a-SiO₂ with 4.1 surface OH sites per nm², band of the O-H stretch of hydrogen-bonded OH bonded to Si (the 2nd highest in wavenumber of 3 such; one mode per cell) at the reacting site after the step O-H* + SiMe3(OEt) → O-SiMe2(OEt)* + CH4, slab model with a cell area of 1.5 nm²
functional: DFT-PBEsol
remark: not checked against measurements; one small patch, and a learned potential made the glass; the product may have lower forms; rough, from few k-points
infrared intensity (per cell, summed over both in-plane directions): 1000 km/mol